We ran scalar-relativistic ωB97M-V on an isolated neutral F–Mn atom pair (lowest state found, referenced to the free atoms) (remark: not checked against measurements) and found that its V(r = 0.9 Å) is 48.75 eV, its V(r = 1 Å) is 29.69 eV, its V(r = 1.1 Å) is 16.93 eV, its V(r = 1.2 Å) is 7.954 eV, its V(r = 1.3 Å) is 2.448 eV and its V(r = 1.4 Å) is -0.816 eV.

When an isolated neutral P–Xe atom pair (lowest state found, referenced to the free atoms) is calculated with scalar-relativistic r²SCAN (remark: not checked against measurements), the V(r = 0.6 Å) is 887.4 eV, the V(r = 0.7 Å) is 539.8 eV, the V(r = 0.8 Å) is 340.9 eV, the V(r = 0.9 Å) is 226.8 eV, the V(r = 1 Å) is 157.0 eV and the V(r = 1.1 Å) is 110.0 eV.

When an isolated neutral Be–V atom pair (lowest state found, referenced to the free atoms) is calculated with scalar-relativistic CCSD(T) (remark: not checked against measurements; less sure, as one determinant describes the pair poorly), the V(r = 1.2 Å) is 8.758 eV.

When an isolated neutral Ar–Nb atom pair (lowest state found, referenced to the free atoms) is calculated with scalar-relativistic r²SCAN (remark: not checked against measurements), the V(r = 0.25 Å) is 7997.4 eV, the V(r = 0.3 Å) is 5267.0 eV, the V(r = 0.35 Å) is 3675.8 eV, the V(r = 0.4 Å) is 2581.9 eV, the V(r = 0.45 Å) is 1837.1 eV and the V(r = 0.5 Å) is 1348.2 eV.

We ran scalar-relativistic r²SCAN on an isolated neutral Zn–Mo atom pair (lowest state found, referenced to the free atoms) (remark: not checked against measurements) and found that its V(r = 2.2 Å) is 0.477 eV, its V(r = 2.4 Å) is -0.171 eV and its V(r = 2.6 Å) is -0.404 eV.

We ran scalar-relativistic Hartree-Fock on an isolated neutral B–Sb atom pair (lowest state found, referenced to the free atoms) (remark: not checked against measurements) and found that its V(r = 0.125 Å) is 11580.5 eV, its V(r = 0.15 Å) is 8446.2 eV, its V(r = 0.2 Å) is 4972.2 eV, its V(r = 0.25 Å) is 3123.7 eV, its V(r = 0.3 Å) is 2055.4 eV and its V(r = 0.35 Å) is 1417.7 eV.

When an isolated neutral Cu–Pb atom pair (lowest state found, referenced to the free atoms) is calculated with scalar-relativistic ωB97M-V (remark: not checked against measurements; lacks spin-orbit coupling, which matters here), the V(r = 1.6 Å) is 12.22 eV, the V(r = 1.8 Å) is 3.722 eV, the V(r = 2 Å) is 0.122 eV and the V(r = 2.2 Å) is -1.330 eV.

When an isolated neutral Na–Sb atom pair (lowest state found, referenced to the free atoms) is calculated with scalar-relativistic PBE0 (remark: not checked against measurements), the V(r = 0.2 Å) is 10066.5 eV, the V(r = 0.25 Å) is 6197.6 eV, the V(r = 0.3 Å) is 4104.6 eV, the V(r = 0.35 Å) is 2863.1 eV, the V(r = 0.4 Å) is 2040.3 eV and the V(r = 0.45 Å) is 1470.7 eV.

We ran scalar-relativistic Hartree-Fock on an isolated pair of neutral Kr and Cs atoms (lowest electronic state found, relative to the separate atoms) (remark: not checked against measurements) and found that its V(r = 3.5 Å) is 0.215 eV and its V(r = 3.75 Å) is 0.136 eV.

We ran scalar-relativistic MP2 on an isolated neutral C–Hg atom pair (lowest state found, referenced to the free atoms) (remark: not checked against measurements) and found that its V(r = 0.2 Å) is 7569.5 eV, its V(r = 0.25 Å) is 4688.0 eV, its V(r = 0.3 Å) is 3076.5 eV, its V(r = 0.35 Å) is 2079.5 eV, its V(r = 0.4 Å) is 1451.8 eV and its V(r = 0.45 Å) is 1046.8 eV.

We ran scalar-relativistic ωB97M-V on an isolated neutral Rh–Re atom pair (lowest state found, referenced to the free atoms) (remark: not checked against measurements) and found that its V(r = 0.4 Å) is 7624.1 eV, its V(r = 0.45 Å) is 5281.3 eV, its V(r = 0.5 Å) is 3728.2 eV, its V(r = 0.6 Å) is 2004.6 eV, its V(r = 0.7 Å) is 1145.7 eV and its V(r = 0.8 Å) is 665.9 eV.

When an isolated neutral Y–Ag atom pair (lowest state found, referenced to the free atoms) is calculated with scalar-relativistic ωB97M-V (remark: not checked against measurements), the V(r = 1.3 Å) is 53.46 eV, the V(r = 1.4 Å) is 35.14 eV, the V(r = 1.5 Å) is 23.15 eV, the V(r = 1.6 Å) is 15.23 eV, the V(r = 1.8 Å) is 6.500 eV and the V(r = 2 Å) is 2.329 eV.

We ran scalar-relativistic CCSD(T) on an isolated neutral Ti–Xe atom pair (lowest state found, referenced to the free atoms) (remark: not checked against measurements; less sure, as one determinant describes the pair poorly) and found that its V(r = 2 Å) is 5.487 eV.

When an isolated pair of neutral Kr and Rb atoms (lowest electronic state found, relative to the separate atoms) is calculated with scalar-relativistic PBE0 (remark: not checked against measurements), the V(r = 0.3 Å) is 8494.6 eV, the V(r = 0.35 Å) is 5748.7 eV, the V(r = 0.4 Å) is 3980.4 eV, the V(r = 0.45 Å) is 2866.3 eV, the V(r = 0.5 Å) is 2143.1 eV and the V(r = 0.6 Å) is 1163.9 eV.

We ran scalar-relativistic Hartree-Fock on an isolated pair of neutral Zr and In atoms (lowest electronic state found, relative to the separate atoms) (remark: not checked against measurements) and found that its V(r = 0.7 Å) is 981.8 eV, its V(r = 0.8 Å) is 584.3 eV, its V(r = 0.9 Å) is 357.8 eV, its V(r = 1 Å) is 228.3 eV, its V(r = 1.1 Å) is 150.9 eV and its V(r = 1.2 Å) is 102.2 eV.

We ran scalar-relativistic PBE0 on an isolated neutral Ta–Os atom pair (lowest state found, referenced to the free atoms) (remark: not checked against measurements; lacks spin-orbit coupling, which matters here) and found that its V(r = 1.8 Å) is -3.029 eV and its V(r = 2 Å) is -4.913 eV.

We ran scalar-relativistic LDA on an isolated neutral F–Os atom pair (lowest state found, referenced to the free atoms) (remark: not checked against measurements; lacks spin-orbit coupling, which matters here) and found that its V(r = 0.8 Å) is 165.7 eV, its V(r = 0.9 Å) is 95.33 eV, its V(r = 1 Å) is 54.53 eV, its V(r = 1.1 Å) is 29.78 eV, its V(r = 1.2 Å) is 14.60 eV and its V(r = 1.3 Å) is 5.504 eV.

We ran scalar-relativistic r²SCAN on an isolated neutral Kr–Hf atom pair (lowest state found, referenced to the free atoms) (remark: not checked against measurements) and found that its V(r = 0.35 Å) is 8854.1 eV, its V(r = 0.4 Å) is 6038.2 eV, its V(r = 0.45 Å) is 4256.8 eV, its V(r = 0.5 Å) is 3060.9 eV, its V(r = 0.6 Å) is 1605.2 eV and its V(r = 0.7 Å) is 897.4 eV.

When an isolated pair of neutral Mo and Ba atoms (lowest electronic state found, relative to the separate atoms) is calculated with scalar-relativistic ωB97M-V (remark: not checked against measurements), the V(r = 1.4 Å) is 50.32 eV, the V(r = 1.5 Å) is 32.19 eV, the V(r = 1.6 Å) is 20.28 eV, the V(r = 1.8 Å) is 7.387 eV, the V(r = 2 Å) is 2.256 eV and the V(r = 2.2 Å) is 0.706 eV.

When an isolated neutral Mg–P atom pair (lowest state found, referenced to the free atoms) is calculated with scalar-relativistic ωB97M-V (remark: not checked against measurements), the V(r = 0.9 Å) is 70.36 eV, the V(r = 1 Å) is 47.92 eV, the V(r = 1.1 Å) is 33.69 eV, the V(r = 1.2 Å) is 24.15 eV, the V(r = 1.3 Å) is 17.41 eV and the V(r = 1.4 Å) is 12.47 eV.

When an isolated pair of neutral Mo and Tl atoms (lowest electronic state found, relative to the separate atoms) is calculated with scalar-relativistic ωB97M-V (remark: not checked against measurements), the V(r = 0.4 Å) is 7771.6 eV, the V(r = 0.45 Å) is 5423.6 eV, the V(r = 0.5 Å) is 3879.2 eV, the V(r = 0.6 Å) is 2137.9 eV, the V(r = 0.7 Å) is 1248.2 eV and the V(r = 0.8 Å) is 742.0 eV.

When an isolated neutral Cu–Y atom pair (lowest state found, referenced to the free atoms) is calculated with scalar-relativistic CCSD(T) (remark: not checked against measurements), the V(r = 0.8 Å) is 311.7 eV, the V(r = 1.8 Å) is 2.346 eV, the V(r = 2 Å) is -0.121 eV and the V(r = 2.2 Å) is -1.351 eV.

We ran scalar-relativistic r²SCAN on an isolated pair of neutral Mo and Re atoms (lowest electronic state found, relative to the separate atoms) (remark: not checked against measurements) and found that its V(r = 0.8 Å) is 632.2 eV, its V(r = 0.9 Å) is 372.1 eV and its V(r = 1 Å) is 220.3 eV.

We ran scalar-relativistic ωB97M-V on an isolated neutral B–Hg atom pair (lowest state found, referenced to the free atoms) (remark: not checked against measurements) and found that its V(r = 0.5 Å) is 656.0 eV, its V(r = 0.6 Å) is 378.9 eV, its V(r = 0.7 Å) is 222.6 eV, its V(r = 0.8 Å) is 132.6 eV, its V(r = 0.9 Å) is 80.93 eV and its V(r = 1 Å) is 50.55 eV.